Calculated properties

formula	symmetry	case	functional	remark	PAW-sphere p spin population of the atom [electrons]
alpha-quartz SiO2	P3221	Mg on Si's site, charge -1, spin 1/2, about C1 symmetry, nucleus: O with 1 Si at 1.65 Å and 1 Mg at 2.01 Å, with the most spin	HSE06	HSE06, which gave the structure, may spread the hole too far	0.601
monoclinic HfO2	-	C–N defect pair (C_O–N_O), charge +2, spin 1/2, on the O site with 3 Hf at a mean 2.08 Å and the O site with 3 Hf at a mean 2.08 Å, about C1 symmetry, nucleus: O with 4 Hf at 2.12 to 2.25 Å, 2.59 Å from the atom with the most spin	HSE06	-	0.012
β-Ga2O3	C2/m	O–O defect pair (O_i–O_i), charge -1, spin 1/2, about Ci symmetry, nucleus: O with 4 Ga at 1.98 to 2.13 Å, 2.34 Å from the atom with the most spin, mean of 2 alike	HSE06	this charge is never the stable one	0.031
ZnGaInO4	P2/m	Al–N defect pair (Al_Zn–N_O), Ga and Zn ordered in rows, charge +1, spin 1/2, on the O site with 2 Ga and 2 Zn at a mean 2.03 Å, about Cs symmetry, nucleus: O with 2 Ga at 1.92 Å, 1 Zn at 2.03 Å and 1 Al at 2.22 Å, 2.79 Å from the atom with the most spin	HSE06	-	0.021